DFT results

* Mg2Zn4Se5Te [Cm, no. 8]: GLLB-SC calculated smallest direct gap 1.942 eV
* MnFe8Ni3 [Pmmm, no. 47], on the lattice of MnFe8Pd3: WC magnetic moment 2.23 μB per atom
* RuCo3Ni3 [R3m, no. 160]: PBEsol calculated energy gap 0.00 eV
* Ni13CoIr2 [P4/mmm, no. 123]: r2SCAN lowest zone-center optical phonon frequency (negative if imaginary) -86.91 cm-1
* Ta3FePd [Cmme]: r2SCAN density of electronic states g(E) within roughly 0.4 eV on either side of the Fermi level 0.810 states/eV per atom, near-EF spin polarization -14.68 %, maximum atom-resolved spin moment 2.555 μB
* cubic Laves phase LaAl2: PBEsol volume per atom 21.8 Å^3/atom
* Nb6Sn2As [P-62m, no. 189], on the lattice of Hf6Sn2As: HSE06 density of electronic states g(E) within roughly 0.2 eV on either side of the Fermi level 0.662 states/eV per atom
* Na3Ba3Sb2Bi [P-62m, no. 189], at 3 GPa: PBEsol volume per atom 31.7 Å^3/atom
* TiTa2W8 [C2/m, no. 12]: EAM (force field) Hill shear modulus 123.3 GPa, Hill-averaged Young's modulus 318.4 GPa, Poisson's ratio νH in the Hill approximation 0.291, longitudinal wave velocity of the polycrystalline aggregate 4.909 km/s, S-wave velocity of the polycrystalline material 2.665 km/s, elastic-constant Debye temperature TD 348.8 K
* Ti2Co4AgIr [P4/mmm, no. 123]: r²SCAN-L density of electronic states g(E) within roughly 0.2 eV on either side of the Fermi level 0.972 states/eV per atom
* CaScAu [P-62m, no. 189]: HSE06 calculated energy gap 0.00 eV
* Mn5CoPd3Pt [P4mm, no. 99]: PBEsol magnetic moment 2.20 μB per atom
* beta-BeO, -3% uniaxial strain along [100], other dimensions held: LDA direction-averaged hole mass mh (harmonic mean) 2.250 m₀
* Mg2Zn4SeTe5 [P3m1, no. 156], on the lattice of Cd2Zn4SeTe5: PBEsol nearest-neighbor distance averaged over all atoms 2.619 angstrom, mean distance d_avg of the 4 nearest atoms from the Mg site 2.743 angstrom
* W2RuCo3 [R-3m, no. 166]: TM magnetic moment 0.67 μB per atom
* UCd2O5 [C2/c, no. 15]: HSE06 (remark: doubtful) effective mass of electrons 8.56 m₀